DFT results

Within r2SCAN, hexagonal TaVGaC [No. 186] is found to have a heat of formation of -0.56 eV per atom.